Simulation summary

## wurtzite ZnO [P63mc], Mn on Zn's site, charge +2, spin 3/2, about Cs symmetry, nucleus: Zn with 4 O at 1.93 to 2.13 Å, 3.32 Å from the atom with the most spin, mean of 2 alike
HSE06 results
remark: the isotropic part lacks core polarization
principal component of A(⁶⁷Zn) with the smallest absolute value: 1.91 MHz
intermediate-magnitude principal value of the ⁶⁷Zn hyperfine tensor: 2.00 MHz
⁶⁷Zn HFC tensor eigenvalue of greatest magnitude: 2.55 MHz

## Ruddlesden-Popper phase Sr4Ti3O10, (001) film at +0.5% biaxial strain, space group Cmc21, the ideal Ruddlesden-Popper cell's axes a ≤ b, single domain at 0 K and fixed strain
PBEsol results
remark: the same calculation in r2SCAN+rVV10 missed its lab check; functionals disagree on whether it's polar; the cell is polar, so this may be a frozen ferroelectric's response; its symmetry isn't settled
secant permittivity along the film normal between ±1 MV/cm: 37.6
field-induced polarization perpendicular to the film at 1 MV/cm: 3.24 μC cm⁻²
volumetric energy storage density (ESD) at 1 MV/cm applied across the film thickness: 1.62 J/cm³

## gaseous hexafluoroacetylacetone (enol) (Hhfac), C atom (bonded to H and 2 C), molecule in isolation
r2SCAN+rVV10 results
bond length d(C-H): 1.08 Å
smallest bonded C–C distance: 1.36 Å
largest bond length d(C–C): 1.43 Å

## Co(CO) adsorbed on Al/Co-terminated CoAl(110)
rev-vdW-DF2 results
q_ads (Bader): -0.62 e
change in work function due to adsorption of one adsorbate per 0.91 nm²: -0.01 eV
highest harmonic wavenumber of the adsorbate: 1767 1/cm

## t-HfO2:Gd (P42/nmc) with 6.25% Gd on the cation sublattice and 1.56% charge-compensating V_O on the O sublattice, film constrained in plane to the (001) net of the polar phase, biaxially strained by +1%, own lowest-energy orientation, alloy modeled by one Hf30Gd2O63 SQS
r2SCAN+rVV10 results
remark: not checked against measurements; the tetragonal cell is distorted, and is tetragonal only on average
⟨ε∞⟩: 4.49

## hydroxylated (-111)-oriented monoclinic HfO2 surface with 2.3 × 10¹⁴ terminal and 2.3 × 10¹⁴ bridging OH per cm², band of the rock of CH3 bonded to C (mixed with the twist of CH2 bonded to C and Zn; the higher in wavenumber of 2 such; one mode per cell) at the reacting site after the step O-H* + ZnEt2 → O-ZnEt* + C2H6, 1.3 nm² surface cell
r2SCAN+rVV10 results
remark: not checked against measurements; the product may have lower forms
integrated IR absorption intensity per cell, polarised along the surface normal: 0.3 km/mol

## gaseous AlF2Br
rev-vdW-DF2//r2SCAN+rVV10 results
remark: only r2SCAN+rVV10 has a lab check's verdict
ΔE for 2 monomers → dimer, per dimer: -1.84 eV

## an isolated pair of neutral Zn and Tl atoms, lowest electronic state found, classical scattering by the repulsive part of the potential, Tl striking Zn at rest, by laboratory energy
scalar-relativistic r2SCAN results
remark: not checked against measurements
elastic stopping cross section at 413 eV: 727 eV Å²
elastic stopping cross section at 1238 eV: 1410 eV Å²
elastic stopping cross section at 4126 eV: 2630 eV Å²
elastic stopping cross section at 12378 eV: 4390 eV Å²

## tetragonal MoSi2(112) slab with Si termination and a NH2 adsorbate layer, supercell area of 1.24 nm²
RPBE//rev-vdW-DF2 results
remark: not checked against measurements; the surface itself rearranges; at best metastable in rev-vdW-DF2
integral formation energy per adsorbate at 16.9 nm⁻², NH3(g)/H2(g) references: 0.51 eV
integral formation energy per adsorbate at 17.7 nm⁻², NH3(g)/H2(g) references: 0.63 eV

## Si3N4, N PKA, β-Si3N4 type, PKA site: off 3-fold axes, CN = 3 (Si), cell: 182 atoms, 0 K, recoil angle to [-1010] ≈ 3°, to a PKA→neighbor bond vector = 55°, impact parameter b = 0.5 Å for N at 4.1 Å along the recoil direction, E_PKA = 17.2 eV, one trajectory
r2SCAN results
remark: not checked against measurements
max. PE over trajectory frames (perfect lattice taken as zero): 14.68 eV

## interstitial H in a stack of monoclinic HfO2(001) sandwiched between Ti3AlC(001) electrodes, monoclinic HfO2 side of interface 1, 5.4 Å from the outer electrode plane, sheet density 7.5×10¹³ cm⁻²
HSE06 results
remark: one site in one model; run without spin
q at EF of the electrode: -1 e
ΔN_Bader of the electrode due to the defect (positive for electrons gained): -0.24
shortest bond distance from the H atom, to a neighboring Hf: 2.08 Å
Bader charge of the H atom: -0.60 e

## unsupported c-ZrO2(111) film (P-43m, 5 cation layers), 45 Å² surface cell, 4 H2O added to each of the top and bottom faces
one-shot HSE06 on r2SCAN+rVV10 orbitals and geometries results
remark: not checked against measurements; the film left that phase as it relaxed, and what it became depends on the search
surface excess energy per unit area relative to the parent crystal and gaseous H2O at 0 K, averaged over both sides: -0.299 J m⁻²
formation energy relative to monoclinic P21/c bulk and gas-phase H2O at 0 K: 42.3 meV per cation

## amorphous SiO2 with 4.1×10¹⁴ OH/cm², HfI4 adsorbed on a full inhibitor layer of acetic acid (bound by AcOH + OH* → C2H3O2* + H2O; 3.4 per nm²), less one molecule per cell,, surface cell area 1.45 nm²
transition-state theory on HSE06-D3(BJ)//r2SCAN+rVV10 results
remark: not checked against measurements; one patch of a glass that a learned potential made; the slab has a lower form; with estimated vibrations
Arrhenius parameter Ea of molecular desorption at 250 °C: 1.63 eV
log10 of the molecular desorption rate constant in s⁻¹ at 150 °C: -1.2
log10 of the molecular desorption rate constant in s⁻¹ at 250 °C: 2.6
log10 of the molecular desorption rate constant in s⁻¹ at 350 °C: 5.1

## a-In-Zn-O (cation ratio In:Zn = 1:3), O atom (bonded to 1 In and 3 Zn; 3.11 Å from the defect) at an O vacancy holding one H (charge +1; as H on metal; the missing O was bonded to 1 In and 3 Zn; nearest metals Zn at 1.9 Å, Zn at 2.0 Å, In at 2.3 Å, Zn at 2.4 Å and Zn at 3.1 Å)
LAK on r2SCAN geometries results
remark: such values missed their lab check; a learned potential made the glass
¹⁷O C_Q: -1.75 MHz

## NH3⁺ + W(CO)2 + 2e⁻ fragmentation channel of gas-phase W(CO)2(NH3) under electron impact
ωB97M-V//ωB97X-D3(BJ) results
remark: not checked against measurements
0 K thermochemical limit for the reaction: 11.61 eV

## bare Cu(111) surface, ordered monolayer of the phosphonic acid C18H39O3P (R-PO(OH)2 → RPO3* + H2, R = octadecyl)
r2SCAN+rVV10 on rev-vdW-DF2 geometries results
remark: this kind of calculation missed its lab check; at one density or more, includes a rearrangement of the surface
most stable coverage by energy per molecule (among 3.64, 4.55 and 5.21): 4.55 molecules/nm²

## adsorbed WF6 on an unsupported MoS2 monolayer, molecularly adsorbed at 0.72 per nm²
r2SCAN+rVV10 results
shortest non-bonded adsorbate W to surface S distance: 4.30 Å
largest change in W–F bond distance upon adsorption: 0.003 Å

## hexagonal La2O3 [P-3m1, No. 164], H_{i}, defect charge of +1
r2SCAN results
Bader charge of one O atom 1.0 Å from the defect center: -1.38 e
Bader charge of one O atom 2.0 Å from the defect center: -1.38 e
⟨q_Bader⟩ over 2 La atoms at 2.4 Å from the defect centre: 2.06 e
Bader charge of one La atom 2.9 Å from the defect center: 2.08 e
⟨q_Bader⟩ over 2 O atoms at 2.9 Å from the defect centre: -1.37 e
Bader charge of one La atom 3.0 Å from the defect center: 2.09 e

## polar Pca2₁ ZrO2 with cation-site fractions of 3.12% Gd and 3.12% Ta, all stresses relaxed to zero, one SQS model Zr30GdTaO64, homogeneous (not domain-wall) switching with polar and spacer layers swapped
r2SCAN+rVV10 results
remark: not checked against measurements; the band's highest image may be no saddle; another path to the same state is lower
polarization switching barrier: 101.8 meV per formula unit

## ordered InAs0.25P0.75 [P-43m, No. 215], C_{i}, alloy with ordered site occupancies
DD-RSH-CAM results
remark: a lower state may be missing; this method missed its lab check
minimum stable charge q_min: 0.00 e

## InGaZnO4 (amorphous, low density, 5.53 g/cm³), O atom (bonded to 3 In and 1 Zn; 3.27 Å from the defect) at an O vacancy holding two H (charge +2; as one H on metal and a hydroxyl; the missing O was bonded to 1 In, 1 Ga and 1 Zn; nearest metals Zn at 1.9 Å, In at 2.1 Å, Ga at 2.7 Å, Zn at 3.4 Å and Zn at 3.4 Å)
HSE06 on r2SCAN geometries results
remark: such values missed their lab check; a learned potential made the glass
¹⁷O C_Q: 1.34 MHz

## O vacancy with added NH near the interface of amorphous HfO2 on amorphous In2O3, in the amorphous HfO2, 1.0 Å away from interface 1
HSE06 results
remark: one site in one model; the passivant doesn't stay bonded at the defect; its depth differs with its charge; this method missed its lab check
+4/+3 trap level above the valence band edge of amorphous In2O3: 1.30 eV
+3/+1 trap level above the valence band edge of amorphous In2O3: 1.54 eV

## vacant Si site near the boundary between Si3N4 and a Si(001) substrate, 1.1 Å deep in the Si from interface 2, site with 2 N and 2 Si bonds
HSE06 results
remark: one site in one model
total spin magnetization in charge state -2: 0.00 μB
shortest N-Si distance across the vacancy in charge state -2: 1.81 Å

## gas-phase dissociative ionization e⁻ + 1-C4H8 → CH3CH2CHCH + H⁺ + 2 e⁻, parent molecule: 1-butene
ωB97M-V//ωB97X-D3(BJ) results
0 K thermochemical limit for the reaction: 18.18 eV